Simulation summary

- P-3m1 La2O3(0001) on R-3m Ba3Nb2O8(0001): r2SCAN+rVV10 work of separation 0.712 J/m², shortest interatomic distance across the interface 2.46 Å, interfacial dipole energy 1.82 eV
- PtSn₂(110)/Cu₂CdGeTe₄(001) interface: r2SCAN+rVV10 shortest interatomic distance across the interface 2.53 Å, interfacial dipole energy -0.171 eV